Calculated properties

CsK3H4S4 in R3m was studied in r2SCAN meta-GGA, where its electron effective mass equals 0.40 mₑ. Within GFN1-xTB (tight binding), orthorhombic B₃N₂P in Imm2 (biaxially strained by -1.5% in the (100) plane) is found to have a computed direct gap E_g,dir of 4.020 eV. monoclinic Ba₂LaNbO₆ in C2/m (-1% [010] uniaxial strain) was studied in r²SCAN+D3(BJ), where its E(ε) − E(0) equals 0.737 meV atom⁻¹ and its uniaxial stress (tension positive) equals -1.476 GPa. Measurements on Nb3Pt (Pm-3n) find a band gap of 0 eV (A15, a metal, no gap). Cr3Si-type Nb₃Pt was studied in HSE12s, where its computed bandgap equals 0.00 eV. Within DFT (PBEsol), tetragonal SrZn₂SiAs in I4mm is found to have an electronic DOS in a window of about ±0.2 eV centered on the Fermi energy of 0.360 states/eV per atom, an unscreened plasma energy averaged over polarisation directions of 4.813 eV, a free-carrier plasma energy in the ab plane of 3.614 eV, an intraband plasma frequency ω_p (E ∥ c) of 6.586 eV, a mean ρ_0 × λ over crystal directions of 15.76 10⁻¹⁶ Ω m² and a basal-plane resistivity scaling figure of merit (ρ_0λ) of 25.03 10⁻¹⁶ Ω m². TiNi5Sb in P4/mmm (on the lattice of TiPd5Sb) was studied in DFT (PBEsol), where its intrinsic resistivity at 300 K equals 85.4 uOhm cm. HfFe5 in F-43m (at 5 GPa) was studied in r2SCAN meta-GGA, where its electronic DOS in a window of about ±0.2 eV centered on the Fermi energy equals 0.369 states/eV per atom, its DOS spin polarization near E_F equals -31.27 % and its largest on-site spin moment equals 3.022 Bohr magnetons. Within HSE06 hybrid DFT, Ra2AuInO4 in P4/mmm (+1.5% biaxial strain in the (110) plane) is found to have a volume of 19.4 Å³/atom. Within r2SCAN meta-GGA, rhombohedral Cu₂AlGa₃O₈ in R3̄m is found to have an avg. NN distance r_NN of 1.920 Å, an a of 5.919 Å, a lattice constant c of 13.96 Å, an average distance between Al and its 6 nearest neighbours of 1.918 Å and an average distance between Ga and its 6 nearest neighbours of 1.987 Å. Within SevenNet-0 (machine-learned potential), tetragonal Rb₂Ca₂SbBi in P4mm (-1.5% [100] uniaxial strain) is found to have an E(ε) − E(0) of 0.502 meV atom⁻¹ and a uniaxial stress (tension positive) of -0.243 GPa. tetragonal TaP in I4₁md (-3.6% [001] uniaxial strain) was studied in DFT-LDA, where its minimum optical phonon frequency ω_min at the Γ point (imaginary modes negative) equals 149.1 cm-1. Within HSE06 hybrid DFT, rhombohedral CsNa₂InCl₆ in R3 is found to have a ΔH_f of -1.70 eV/atom.